{"compound": "strontium zinc silicide SrZn3Si", "space_group": "I4mm", "method": "HISS", "calculated E_g [eV]": 0.0}
{"compound": "lanthanum yttrium scandium antimonide La3YSc4Sb4", "space_group": "I4mm", "system": "+3.6% [001]/[100] shear strain", "method": "r2SCAN", "remark": "without LO-TO splitting", "highest Γ-point phonon frequency [cm⁻¹]": 238}
{"compound": "SnGe3O6", "space_group": "R3", "system": "at 1 GPa", "method": "optB88-vdW", "average volume per atom [Å³/atom]": 14}
{"compound": "MgAg2SnTe4", "space_group": "I-4", "method": "PET-MAD-S 1.6 (machine-learned potential)", "average lattice thermal conductivity at 300 K [W/mK]": 1.330, "lattice contribution to the thermal conductivity normal to the c axis at 300 K [W/mK]": 1.326, "lattice thermal conductivity parallel to c (300 K) [W/mK]": 1.337, "directionally averaged lattice thermal conductivity at 300 K without isotope scattering [W/mK]": 1.337}
{"compound": "gallium aluminum telluride GaAlTe2", "space_group": "P-6m2", "method": "DD-RSH-CAM", "calculated E_g [eV]": 1.5}
{"compound": "NaBrCl2", "space_group": "P63/mmc", "method": "HISS", "calculated minimum direct band gap [eV]": 3.844}
{"compound": "lanthanum zirconium bismuth oxide LaZrBiO6", "space_group": "P312", "system": "fixed LaZrSbO6 cell", "method": "DD-RSH-CAM", "calculated minimum direct band gap [eV]": 5.056}
{"compound": "intermetallic LaYSn2", "space_group": "P4/mmm", "method": "r2SCAN+SOC", "enthalpy of formation [eV/atom]": -0.8}
{"compound": "Ta5Pt2", "space_group": "I4/mmm", "method": "r2SCAN", "electronic DOS in a window of about ±0.2 eV centered on the Fermi energy [states/eV per atom]": 0.812}
{"compound": "LuSeF", "space_group": "P-6m2", "method": "rev-vdW-DF2", "enthalpy of formation [eV/atom]": -2.8}
{"compound": "intermetallic AgIr7", "space_group": "P4/mmm", "system": "-1.5% (110) biaxial strain", "method": "optPBE-vdW", "electronic DOS in a window of about ±0.2 eV centered on the Fermi energy [states/eV per atom]": 0.942, "strain-induced change in total energy [meV atom⁻¹]": 10.12, "mean in-plane normal stress in the tension-positive convention [GPa]": -7.367}
{"compound": "intermetallic MoRhAl", "space_group": "Imm2", "system": "fixed MoRhCu cell", "method": "PBEsol", "electron-phonon coupling strength λ": 0.636, "mean free path of electrons at 300 K [nm]": 3.818}
{"compound": "lanthanum palladium lead silicide LaPdPb2Si", "space_group": "I4mm", "method": "r2SCAN+rVV10+SOC", "electronic DOS in a window of about ±0.2 eV centered on the Fermi energy [states/eV per atom]": 0.278}
{"compound": "Hg4MgZnSe4Te2", "space_group": "C222", "method": "optB88-vdW+U", "remark": "doubtful: it includes the strain energy of another functional's geometry", "mixing enthalpy with respect to I-4m2 Hg2ZnSe2Te and I-4m2 Hg2MgSe2Te [meV atom⁻¹]": -0.985}
{"compound": "Ba2CaMgC4O12", "space_group": "Pm", "method": "SevenNet-l3i5+D3(BJ) (machine-learned potential)", "enthalpy of formation [eV/atom]": -2.3}
{"compound": "intermetallic LiVPtZn", "space_group": "F-43m", "method": "SCAN", "calculated minimum direct band gap [eV]": 0.679}